Simulation summary

LAK predicts that Mg2ZnP2 (space group P2_1/m, no. 11) has an energy of formation of -0.6 eV/atom.
DFT (r2SCAN) gives Fe6WO12 (space group R-3, no. 148) a calculated band gap of 1.5 eV.